| compound | system | functional | result |
|---|---|---|---|
| gaseous Bi(NCO)3 | - | PBE0-D3(BJ) | Bi-N distance (centre to ligand) 2.124 Å; intrinsic atomic orbital charge on the central Bi 1.42 e; Bader charge on the central Bi 1.78 e |
| gaseous Bi(NHMe)3 | - | PBE0-D3(BJ) | Bi-N distance (centre to ligand) 2.134 Å; intrinsic atomic orbital charge on the central Bi 1.11 e; Bader charge on the central Bi 1.45 e |
| gaseous Bi(NH2)⁻ | doublet, anion of: amidobismuth | ωB97X-D3(BJ) | Bi-N distance 2.208 Å |